DFT results

Crystal & Case & Method & Remark & Result \\
\hline
6-atom bismuth cluster on oxygen-covered W(110) (1/2 monolayer, three-fold hollows, 2×1) & most stable configuration found, no reaction with the surface & PBEsol & the same calculation in r2SCAN+rVV10 missed its lab check; a larger cell may hold a lower, longer shape; the flat form isn't level & reaction energy for dissociation into adsorbed fragments of 4 and 2 atoms 0.02 eV \\
GaAs(110)-supported Mn_6 cluster (bare support) & most stable configuration found, no reaction with the surface & r²SCAN+rVV10 & this method missed its lab check; includes a change of depth between the clusters; a larger cell may hold a lower, longer shape; rests on an intact structure that is metastable against reacting with the surface; its magnetic state differs between methods; the flat form isn't level & reaction energy for dissociation into adsorbed fragments of 4 and 2 atoms 0.44 eV \\
InP(110)-supported Cu_6 cluster (bare support) & most stable configuration found, no reaction with the surface & r²SCAN+rVV10 & this method missed its lab check; may include a change of the surface itself; an atom lies within the surface; includes a change of depth between the clusters; rests on an intact structure that is metastable against reacting with the surface; the flat form isn't level & reaction energy for dissociation into adsorbed fragments of 4 and 2 atoms 0.20 eV; reaction energy for dissociation into adsorbed fragments of 3 and 3 atoms 0.78 eV \\